{"formula": "CuSr₂O₂Cl", "sg": "R3̄m", "xc": "PET-OMAD-S (machine-learned potential)", "bulk modulus [GPa]": 54}